LAK on r2SCAN geometries gives an O atom (bonded to 2 In and 1 Ga; 2.61 Å from the defect) at interstitial H (charge -1; as H on metal; nearest metals Zn at 1.8 Å, In at 1.9 Å, Zn at 2.5 Å, Ga at 2.8 Å and In at 3.1 Å) in low-density amorphous structure of InGaZnO4 at 5.53 grams per cubic centimetre (remark: such values missed their lab check; a learned potential made the glass; usually not the lowest form at this charge) a quadrupole coupling C_Q of ¹⁷O of 3.17 MHz.